DFT results

scalar-relativistic LDA predicts that an isolated neutral Ir–Tl atom pair (lowest-lying state found, measured from the free-atom dissociation limit) (remark: not checked against measurements; lacks spin-orbit coupling, which matters here) has a pair interaction energy at an interatomic distance of 2 Å of 0.076 eV, a pair interaction energy at an interatomic distance of 2.2 Å of -2.620 eV and a pair interaction energy at an interatomic distance of 2.4 Å of -3.464 eV.
scalar-relativistic PBE0 gives an isolated pair of neutral Be and C atoms (lowest electronic state found, relative to the separate atoms) (remark: not checked against measurements) a pair interaction energy at an interatomic distance of 1.2 Å of 1.049 eV, a pair interaction energy at an interatomic distance of 1.3 Å of -0.675 eV and a pair interaction energy at an interatomic distance of 1.4 Å of -1.726 eV.